DFT results

[r²SCAN+rVV10] wurtzstannite Cu2ZnGeS4: density = 4.46 g/cm³, energy above competing phases = 6 meV/atom, cohesive energy = 3.85 eV/atom [experiment: density = 4.37 g/cm³ (orthorhombic, experimental density)]
[r²SCAN+rVV10] AlCl3 (space group C2/m): density = 2.51 g/cm³, energy above competing phases = -531 meV/atom, cohesive energy = 3.78 eV/atom [experiment: density = 2.4 g/cm³ (293 K, printed as specific gravity), cohesive energy = 1395.6 kJ/mol (298 K, standard enthalpy of atomisation)]
[r²SCAN+U] CoB2O4 (space group Pc): density = 4.06 g/cm³, energy above competing phases = 52 meV/atom
[DFT (r2SCAN)] Y2InGe2 (space group P4/mbm): density = 6.38 g/cm³, energy above competing phases = -2 meV/atom, cohesive energy = 4.49 eV/atom, states at Fermi level = 0.45 per eV per atom
[DFT (PBE)] KNiIO6 (space group P312): density = 3.93 g/cm³, cohesive energy = 3.59 eV/atom
[r²SCAN+U+rVV10] CuMnBr4 (space group P2/c, #13): density = 4.75 g/cm³, energy above competing phases = 69 meV/atom, states at Fermi level = 0.16 per eV per atom
[r²SCAN+U+rVV10] Cs2KCrF5 (space group I4/mmm): density = 4.22 g/cm³, energy above competing phases = 83 meV/atom
[DFT (r2SCAN)] LuScB4 (space group P6/mmm, #191): density = 6.89 g/cm³, energy above competing phases = 5 meV/atom, cohesive energy = 6.35 eV/atom, states at Fermi level = 0.27 per eV per atom
[r²SCAN+rVV10] KSc2InSe4 (space group P2/m, #10): density = 4.58 g/cm³, energy above competing phases = 14 meV/atom, cohesive energy = 4.47 eV/atom
[r²SCAN+rVV10] CuBe3S4 (space group P-4m2): density = 3.03 g/cm³, energy above competing phases = 37 meV/atom, cohesive energy = 4.48 eV/atom, states at Fermi level = 0.22 per eV per atom
[DFT (r2SCAN)] K2CuSe2 (space group Pmm2, #25), no spin: density = 3.50 g/cm³, cohesive energy = 3.02 eV/atom
[DFT (PBE)] PrNiO3 (space group Pnma, #62): density = 7.18 g/cm³, energy above competing phases = -27 meV/atom, states at Fermi level = 0.35 per eV per atom